When V2Mo3TiN6 in #156 is calculated with AM05, the DOS within ~0.4 eV of EF is 0.459 states/eV per atom.

When AgRu2Al3In in Amm2 (+2.4% biaxial strain in the (001) plane) is calculated with DFT (PBEsol), the DOS within ~0.4 eV of EF is 0.448 states/eV per atom, the E(ε) − E(0) is 9.687 meV per atom and the ⟨σ∥⟩ (tension positive) is 4.341 GPa.

When ordered Hf0.25Ti0.75Se2 in #12 is calculated with vdW-DF2, the DOS within ~0.4 eV of EF is 0.290 states/eV per atom.

We ran DFT (PBEsol) on Ta5PbC3Ge3 in #156 and found that its DOS within ~0.4 eV of EF is 0.591 states/eV per atom.

We ran DFT-LDA on Al2ZnB6 in #191 (P6/mmm ordering, 50% unlike pairs) and found that its DOS within ~0.4 eV of EF is 0.114 states/eV per atom.

We ran HSE06+D3(BJ) on Pt2PdSe6 in P-31m (P-31m order with 33% unlike pairs) and found that its DOS within ~0.4 eV of EF is 0.194 states/eV per atom.

We ran r2SCAN meta-GGA on Y4Sb3Bi in Cmmm and found that its DOS within ~0.4 eV of EF is 0.111 states/eV per atom and its relative energy vs. I4/mmm ordering is -0.734 meV per atom.

When Mn3Se4 in #227 is calculated with r2SCAN meta-GGA (remark: not the ground state; doubtful: two programs disagree under PBEsol), the DOS within ~0.4 eV of EF is 0.393 states/eV per atom.